Calculated properties

formula; symmetry; theory; result
NaGaSiS4; Cmcm; DFT-r2SCAN; "Na-site Vzz -0.74 ×10²¹ V/m²; ηQ(Na) 0.86; Na quadrupolar coupling constant CQ (absolute value) 1.85 MHz; highest Na NQR frequency 1.03 MHz; Ga-site Vzz 2.04 ×10²¹ V/m²; ηQ(Ga) 0.07"
La₃BaSe₄; Cmmm, No. 65; r2SCAN+rVV10; occupied Se 4p band center relative to the Fermi level -4.27 eV
NaH₂PO₂; C2/m, No. 12; r2SCAN+rVV10; atomic volume 14.1 Å³/atom
LaRh4O8; C2/m; DFT-r2SCAN; density of electronic states at εF 0.16 per eV per atom
PbThAs₂O₈; C2/m, No. 12; DFT-r2SCAN; "closest As–O contact distance 1.65 angstrom; closest Th–O contact distance 2.27 angstrom; closest Pb–O contact distance 2.52 angstrom"
AgZr₂; C2/m, No. 12; DFT-r2SCAN; "Ag-site Vzz -4.17 ×10²¹ V/m²; ηQ(Ag) 0.88"
LuTlS₂; R3̄m, No. 166; DFT-r2SCAN; "S 3p electron count per atom (filled states) 4.7; mean energy of the filled sulfur 3p states measured from the valence band edge -2.70 eV"
Bi₆InMg₈; R3̄, No. 148; r2SCAN+rVV10; "ħω_p 1.94 eV; √⟨v_F²⟩ 3.85 ×10⁵ m/s; figure of merit ρ0λ 53.8 ×10⁻¹⁶ Ω m²; smallest intraband plasma frequency 1.44 eV; maximum plasma frequency 2.14 eV; product of resistivity and electron mean free path along the most favourable axis 44.3 ×10⁻¹⁶ Ω m²"
K2CuBr4; P4/mmm; r2SCAN+rVV10; "second-order elastic constant C11 30.5 GPa; second-order elastic constant C12 4.3 GPa; second-order elastic constant C13 7.4 GPa; second-order elastic constant C33 25.5 GPa; second-order elastic constant C44 7.3 GPa; second-order elastic constant C66 6.2 GPa"
NdCsS₂; R3̄m, No. 166; r2SCAN+rVV10; "K/G 1.72; longitudinal acoustic velocity 4.13 km s⁻¹; transverse sound velocity 2.37 km s⁻¹; average elastic wave velocity vm 2.63 km s⁻¹; Debye temperature θD 250 K; κ_min 0.50 W m⁻¹ K⁻¹"
TiPd5Sb; P4/mmm; DFT-r2SCAN; "ε2 at 0.5 eV excluding the intraband (Drude) term 22; ε2 at 0.75 eV excluding the intraband (Drude) term 54; ε2 at 1 eV excluding the intraband (Drude) term 45; ε2 at 1.25 eV excluding the intraband (Drude) term 39; ε2 at 1.5 eV excluding the intraband (Drude) term 44; ε2 at 2 eV excluding the intraband (Drude) term 43"
Na4Pu3ZrS8; R-3m; DFT-r2SCAN; "Pu 6d electron count per atom (filled states) 2.0; Pu 5f electron count per atom (filled states) 5.4; occupied Pu 5f band center relative to the Fermi level -1.04 eV; Zr 4d electron count per atom (filled states) 2.6; S 3p electron count per atom (filled states) 4.7; occupied S 3p band center relative to the Fermi level -3.91 eV"
Sc₈As₃NS₃; R3̄m, No. 166; DFT-r2SCAN; "ħω_p 2.70 eV; √⟨v_F²⟩ 2.94 ×10⁵ m/s; figure of merit ρ0λ 21.8 ×10⁻¹⁶ Ω m²; smallest intraband plasma frequency 2.58 eV; maximum plasma frequency 2.76 eV; product of resistivity and electron mean free path along the most favourable axis 21.1 ×10⁻¹⁶ Ω m²"
Ag2SeO3; P21/c; DFT-r2SCAN; "b-axis electron effective mass 0.81 m0; electron mass 13° off the [101] direction 0.88 m0; electron mass 7° off the [101̄] direction 1.3 m0"
MoTi₄C₄; I4/m, No. 87; DFT-r2SCAN; B0 230 GPa
CH₅MnO₄P; Pnma, No. 62; r2SCAN+rVV10; "Mn 3d electron count per atom (filled states) 5.2; mean energy of the filled manganese 3d states measured from the valence band edge -1.61 eV; H 1s electron count per atom (filled states) 0.5; mean energy of the filled hydrogen 1s states measured from the valence band edge -6.80 eV; C 2p electron count per atom (filled states) 3.6; mean energy of the filled carbon 2p states measured from the valence band edge -5.84 eV"
Au₉Pd₃La; C2/m, No. 12; DFT-r2SCAN; "Au 5d electron count per atom (filled states) 9.7; occupied Au 5d band center relative to the Fermi level -4.19 eV"
Ti₃CsF₉; C2/m, No. 12; r2SCAN+U; magnetic moment 0.31 μ_B/atom
Rb3KPo2; P-4m2; r2SCAN+rVV10; "Rb 4p electron count per atom (filled states) 6.0; mean energy of the filled rubidium 4p states measured from the valence band edge -11.02 eV; K 3p electron count per atom (filled states) 6.0; mean energy of the filled potassium 3p states measured from the valence band edge -13.91 eV; Po 6p electron count per atom (filled states) 5.3; mean energy of the filled polonium 6p states measured from the valence band edge -0.27 eV"
U₃Rb₃Ge₂O₁₃; P6̄2c, No. 190; r2SCAN+U; "Ge quadrupolar coupling constant CQ (absolute value) 27.8 MHz; highest Ge NQR frequency 4.63 MHz"
C₁₀H₅Cl₄NS₂; P2₁, No. 4; r2SCAN+rVV10; CBM effective mass 5.60 m0
Hf3ZrRh4; R-3m; DFT-r2SCAN; "absorption cross section per particle volume (C_abs/V) for a small sphere immersed in water, 400 to 700 nm 20 μm²/μm³; absorption cross section per particle volume (C_abs/V) for a small sphere immersed in water, 700 to 1350 nm 5.1 μm²/μm³"
SnPdSr₂; Amm2, No. 38; DFT-r2SCAN; "reflectivity at 450 nm 51 %; reflectivity at 550 nm 46 %; reflectivity at 633 nm 52 %; reflectivity at 650 nm 55 %"
Mg₅Sc₄; I4/mmm, No. 139; DFT-r2SCAN; "average volume of scandium atoms by Bader partitioning 20.0 Å³; average volume of magnesium atoms by Bader partitioning 25.1 Å³"
Rb3Tl3CrBr8; C2/m; r2SCAN+U+rVV10 shifted to the HSE06 gap; "refractive index at 589 nm in a direction 51° from the a axis 1.78; index of refraction along b at a wavelength of 589 nm 1.80; index of refraction at 589 nm for light polarized 17° from the c-axis 1.82"
PtY₅S₄; I4/mmm, No. 139; DFT-r2SCAN; atomic volume 21.9 Å³/atom
ZnCrV₂; P4/mmm, No. 123; DFT-r2SCAN; "ε2 at 3 eV excluding the intraband (Drude) term 26; ε2 at 5 eV excluding the intraband (Drude) term 8.1"
GaBa₁₂Si₃S₂₀; Pm, No. 6; r2SCAN+rVV10; B0 46 GPa
Ir₆Y₃P₅; Pmmn, No. 59; DFT-r2SCAN; "Y 4d electron count per atom (filled states) 2.2; occupied Y 4d band center relative to the Fermi level -3.39 eV; Ir 5d electron count per atom (filled states) 7.9; occupied Ir 5d band center relative to the Fermi level -3.72 eV; P 3p electron count per atom (filled states) 3.5; occupied P 3p band center relative to the Fermi level -5.48 eV"
ordered Sr₂.₅Ca₀.₅Zn₂; P4/mmm, No. 123; DFT-r2SCAN; "closest Sr–Zn contact distance 3.32 angstrom; Ca–Ca nearest-neighbor distance 3.91 angstrom"
KSrNpO4; I4mm; r2SCAN shifted to the HSE06 gap; "direct absorption onset at α = 1 μm⁻¹ 3.28 eV; calculated E_onset − Eg 0.64 eV; direct absorption onset at α = 10 μm⁻¹ 5.78 eV; α_direct at λ = 589 nm 0.00 per μm; ideal solar cell efficiency for a 0.5 μm thick absorber with direct absorption only 1.8 %"
NH₄Al(CO₃)(OH)₂ (ammonium aluminium carbonate hydroxide); Pnma, No. 62; r2SCAN+rVV10; "energy above the ground-state hull 0.0 meV atom⁻¹; crystal binding energy relative to isolated atoms 4.61 eV/atom; crystallographic density Dx 2.11 g/cc"